Calculations on the neutral Hf vacancy (site 4 of 4) in Hf4S4Se6Ti (space group P3m1, #156) (45-atom supercell) with rVV10 yield a density of states within about 0.4 eV of the Fermi level of 0.273 states/eV per atom. Calculations on Hg2Zn2STe3 (space group Cm) with HSE06 yield a calculated band gap of 0.63 eV. Calculations on Ca3Si2SnSr3 (space group P-62c, #190) with GAM yield a formation energy of -0.02 eV/atom. With r²SCAN+D3(BJ)-ATM, we obtain for Ir6Ti5Zn (space group Immm, #71) a volume of 14.5 Å³/atom. With GGA-PBEsol, we obtain for the Co3Ge3Ti2W (010) surface (space group Amm2, #38) (5.2 Å slab) a work function of 4.03 eV. Calculations on the In3Zn2 (101) surface (space group P4/mbm, #127) (12.6 Å slab) with HISS yield a work function of 4.11 eV. Calculations on an ultrathin sheet of Cl6MgV2 (space group C2/m, #12) (1L) with HSE12 (remark: not the ground state) yield a magnetic moment of 0.67 μB/atom. Calculations on the neutral Mg vacancy in MgSn2Y (space group P4/mmm, #123) (32-atom supercell) with HSE06 yield a density of states within about 0.4 eV of the Fermi level of 0.420 states/eV per atom. With GGA-PBEsol, we obtain for Bi substituting for Ta in a sheet of TaTe2 (tantalum ditelluride) (on 1 of 12 sublattice sites) a calculated gap between filled and empty levels of 0.000 eV. With HISS, we obtain for the (110) surface of Zr2InAl (space group P4/mmm) (8.6 Å film) a work function of 3.88 eV. Calculations on Lu substituting for Sr (site 2 of 2) in α-strontium metasilicate (space group C2/c, #15) (on 1 of 6 sublattice sites) with r²SCAN+rVV10 yield a substitution energy of 2.19 eV. With LDA+SOC, we obtain for AlB2-type HfB2 (space group P6/mmm) a density of states within about 0.4 eV of the Fermi level of 0.094 states/eV per atom.